First-principles data

Task: estimate the DFT (LDA) result for the (010) SnGeSi$_{4}$ surface [Imm2] (8.0 Å film, hydrogen-capped).
Answer: valence band maximum below the vacuum level 4.43 eV

Task: estimate the mBJ result for CaF$_{2}$ [Fm$\bar{3}$m].
Answer: calculated widest gap in the density of states around E$_{F}$ 10.38 eV and calculated ε(lowest unoccupied) − ε(highest occupied) 10.38 eV
As measured, it has a band gap of 11.8 eV (indirect).

Q: What does DFT-PBEsol give for the (100) Mg$_{3}$RuC$_{4}$ surface [Immm] (5.1 Å film)?
A: The surface energy is 1.37 J/m^2.

Task: estimate the DFT-PBE result for a Fe atom occupying an Ir lattice site (Fe$_{Ir}$) in A15 Ti$_{3}$Ir (1 in 8).
Answer: DOS near E$_{F}$ (about ±0.4 eV) 1.374 states/eV per atom

Task: estimate the DFT (LDA) result for ReW$_{2}$MoTe$_{8}$ [Pm].
Answer: DOS near E$_{F}$ (about ±0.4 eV) 0.402 states/eV per atom

Q: What does DFT-PBE give for the (010) m-HfO$_{2}$ surface (10.3 Å film) (remark: doubtful: it includes the strain energy of another functional's geometry)?
A: The surface energy is 2.52 J/m^2.

Task: estimate the DFT-r2SCAN result for BaCaTi$_{2}$O$_{6}$ [P4/mmm].
Answer: atomic volume 12.1 Å^3/atom

Task: estimate the WC result for CoRu$_{2}$Al$_{3}$ [P$\bar{3}$m1] (remark: doubtful).
Answer: DOS near E$_{F}$ (about ±0.4 eV) 0.636 states/eV per atom

Task: estimate the PBEsol+D3 result for Ga$_{4}$AlSb$_{5}$ [Imm2] (remark: doubtful: it includes the strain energy of another functional's geometry).
Answer: heat of formation -0.12 eV/atom

Task: estimate the PBE+D3(BJ) result for Al$_{6}$SbP$_{2}$As$_{3}$ [P31m] (remark: doubtful: it includes the strain energy of another functional's geometry).
Answer: heat of formation -0.40 eV/atom

Task: estimate the MS2 result for a two-dimensional crystal of Ge$_{4}$H.
Answer: E$_{vac}$ − E$_{CBM}$ 4.14 eV

Task: estimate the DFT-PBEsol result for the (11$\bar{2}$0) ScInN$_{2}$ surface [P3m1] (3.5 Å film).
Answer: mean nearest-neighbor separation 2.017 Å, separation of the film's two opposite outermost atomic planes 2.099 Å and shortest interatomic contact 1.994 Å

Task: estimate the DFT-PBE result for In8AlGaP6As4 [P1].
Answer: density ρ 4.723 g cm⁻³, mean nearest-neighbor separation 2.532 Å, lattice parameter a 7.302 Å, unit-cell parameter b 8.408 Å, unit-cell edge length c 9.412 Å and average distance between Ga and its 4 nearest neighbours 2.478 Å

Q: What does DFT-r2SCAN give for the (001) HfZrN$_{2}$ surface [I4$_{1}$/amd] (6.8 Å film) (remark: doubtful: it includes the strain energy of another functional's geometry)?
A: The surface energy is 1.64 J/m^2.

Task: estimate the DFT-PBE result for the (0001) surface of Co3Ir [P63/mmc] (6.2 Å film).
Answer: surface energy 2.13 J/m^2

Q: What does DFT-PBEsol give for the (100) OsO$_{2}$ surface [P4$_{2}$/mnm] (11.2 Å film)?
A: The calculated energy gap is 0.00 eV.

Task: estimate the PET-OMat-S (machine-learned potential) result for a neutral Ta-on-Hf antisite defect (Ta$_{Hf}$) in HfTa$_{2}$Si$_{6}$ [C222] (36-atom cell, from the pure elements).
Answer: defect formation energy -0.08 eV

Task: estimate the DFT (LDA) result for the (001) rock-salt ZrN surface (13.8 Å film).
Answer: workfunction 2.71 eV
When ZrN (Fm-3m) is measured, the work function is 3.9 eV.

Task: estimate the DFT-PBEsol result for a Cu atom occupying a Zn lattice site (Cu$_{Zn}$) in ZnAl$_{2}$O$_{4}$ [Cmcm] (1 in 6).
Answer: lattice parameter a 2.782 Å, unit-cell parameter b 9.200 Å, unit-cell edge length c 9.517 Å, avg. dopant–NN distance (6 neighbors) 2.164 Å and atomic volume change ΔΩ/Ω$_{0}$ 0.080 %

Task: estimate the DFT-PBEsol result for the (001) face-centered cubic Ag surface (6.2 Å film).
Answer: mean nearest-neighbor separation 2.842 Å, separation of the film's two opposite outermost atomic planes 3.983 Å and shortest interatomic contact 2.842 Å

Q: What does DFT-PBE give for a neutral C monovacancy (V$_{C}$) in NbC [F$\bar{4}$3m] (32-atom cell)?
A: The DOS near E$_{F}$ (about ±0.4 eV) is 0.545 states/eV per atom.

Task: estimate the PBEsol+SOC result for a two-dimensional crystal of SnHfO$_{3}$.
Answer: E$_{vac}$ − E$_{CBM}$ 2.11 eV

Task: estimate the RPBE result for the (10$\bar{1}$0) NbReSi surface [P$\bar{6}$2m] (17.8 Å film).
Answer: DOS near E$_{F}$ (about ±0.2 eV) 0.567 states/eV per atom

Task: estimate the DFT-PBE result for the (110) fcc Ru surface (13.2 Å film).
Answer: workfunction 4.09 eV
In the lab, Ru (hcp, P63/mmc) shows a work function of 4.71 eV (298 K).

Q: What does HSE06@PBE give for SrAgSF [P4/nmm]?
A: The calculated minimum direct energy gap is 2.307 eV.

Task: estimate the DFT-r2SCAN result for a Si atom occupying a P lattice site (Si$_{P}$) in In$_{3}$P$_{2}$As [P$\bar{3}$m1] (1 in 8).
Answer: DOS near E$_{F}$ (about ±0.4 eV) 0.444 states/eV per atom

Task: estimate the DFT-PBEsol result for the (001) surface of B20 NiSi [P213] (4.5 Å film).
Answer: mean nearest-neighbor separation 2.273 Å, separation of the film's two opposite outermost atomic planes 2.824 Å and shortest interatomic contact 2.255 Å

Task: estimate the PBE+U result for the (111) surface of Cu2O [Pn-3m] (9.9 Å film).
Answer: surface energy 0.84 J/m^2

Q: What does PET-OMat-S (machine-learned potential) give for the (001) Nb$_{4}$N$_{5}$ surface [I4/m] (8.6 Å film)?
A: The surface energy is 1.08 J/m^2.

Q: What does PET-OMat-S (machine-learned potential) give for In$_{3}$GaS$_{6}$ [R3]?
A: The bulk modulus K is 72 GPa.

Q: What does r2SCAN+D3(BJ) give for a (110) film of CuInAl (about 9 Å thick, with Tl for the outermost In) (remark: doubtful)?
A: The DOS near E$_{F}$ (about ±0.2 eV) is 0.450 states/eV per atom.

Task: estimate the DFT-PBE result for the (11$\bar{2}$0) Si$_{2}$CGe surface [R3m] (5.3 Å film).
Answer: mean nearest-neighbor separation 2.011 Å, separation of the film's two opposite outermost atomic planes 4.565 Å and shortest interatomic contact 1.809 Å